Cl/Si(100)-(2×1) with Cl-Si-Si-Cl dimers, etch step Cl2(g) → Cl (on the site's neighbour Si and the site's own Sn) + Cl (on the site's own Sn), with the surface's Si-Sn (the named bond) parted (the first reaction of Cl2 near the Sn-Si back bond of (*Si)2SnCl2; once the site has reacted with 1 Cl2; Sn in place of the reacting Si atom), periodic slab with a lateral area of 1.18 nm² by RPBE//r2SCAN+rVV10 (remark: not checked against measurements; includes the strain of a crowded layer) => reactant adsorption energy (negative if bound) 0.10 eV, energy of the product state with respect to the non-interacting reactants -0.88 eV
hydroxylated α-cristobalite SiO$_{2}$(101) (single silanols, 4.9 OH/nm²), reaction O-AlMe(OiPr)* + N2O → O-Al(OMe)(OiPr)* + N2 (oxidant's insertion; following O-H* + AlMe2(OiPr) → O-AlMe(OiPr)* + CH4; the grafted Al is bonded to one O and one OH of the surface), periodic cell with a 1.63 nm² cross section by HSE06-D3(BJ)//r2SCAN+rVV10 (remark: not checked against measurements) => reactant adsorption energy (negative if bound) -0.28 eV, final-state energy with the by-product desorbed, referenced to the isolated reactants -3.19 eV, reaction energy ΔE from non-interacting reactants to adsorbed products, desorption not included -3.34 eV, energy change on desorption of the product molecule (adsorbed → gas) 0.15 eV
bare Ge(111), with adatoms and rest atoms (2×2), etch step XeF2(g) → 2 F (each on 1 Ge) + Xe (near the surface, with no covalent bond to it) (XeF2 breaking its Xe-F bond), periodic slab with a lateral area of 1.66 nm² by rev-vdW-DF2//r2SCAN+rVV10 (remark: not checked against measurements) => reactant adsorption energy (negative if bound) -0.37 eV, energy of the product state with respect to the non-interacting reactants -4.70 eV
β-Si$_{3}$N$_{4}$(0001) surface with 6.0 NH$_{2}$/nm² and 6.0 NH/nm², reaction B-N-H* + AlCl3 → B-N-AlCl2* + HCl (next cycle's ligand exchange; following N-H* + BCl3 → N-BCl2* + HCl and then N-BCl2* + NH3 → N-BCl(NH2)* + HCl and then N-BCl(NH2)* + NH3 → N-B(NH2)2* + HCl; the grafted B is bonded to one NH of the surface), periodic cell with a 1.50 nm² cross section by RPBE//r2SCAN+rVV10 (remark: not checked against measurements) => reactant adsorption energy (negative if bound) -0.88 eV, final-state energy with the by-product desorbed, referenced to the isolated reactants -0.17 eV, reaction energy ΔE from non-interacting reactants to adsorbed products, desorption not included -0.39 eV, energy change on desorption of the product molecule (adsorbed → gas) 0.22 eV
clean Si$_{0.5}$Ge$_{0.5}$(001)-(2×1) with a$_{in}$-plane = a_Si (ε = −2.0%), reaction PH3(g) → PH2* + H* (dissociative adsorption; PH2 goes to the Si atom and H to the Ge atom) at the two atoms of one dimer (bare Si and bare Ge), 2.36 nm² slab cell by rev-vdW-DF2//r2SCAN+rVV10 (remark: not checked against measurements; one random arrangement of the alloy) => adsorption energy before reaction (negative if bound) -1.06 eV, overall reaction energy, from the separated reactants to the product -1.49 eV
hydroxylated α-Al2O3(0001), with 15.3 bridging OH per nm², reaction O-H* + NbF5 → O-NbF4* + HF (first ligand exchange), 1.37 nm² cell by HSE06-D3(BJ)//r2SCAN+rVV10 (remark: not checked against measurements; includes a rearrangement of the surface; other bonds change too) => reactant adsorption energy (negative if bound) -1.90 eV
CuCl (110) surface, ligand transfer Cl* + Zn(C2H5)2 → C2H5* + ZnCl(C2H5), which hands C2H5 to a top Cu atom (originally bonded to 3 Cl), lateral cell area of 1.60 nm² by rev-vdW-DF2//r2SCAN+rVV10 (remark: not checked against measurements; the whole slab distorted, so it may not be the real surface) => adsorption energy before reaction (negative if bound) -0.61 eV, final-state energy before desorption, relative to the separated reactants -0.15 eV, ΔE$_{r}$ between separated reactants and separated products, surface in its lowest-lying structure found -0.07 eV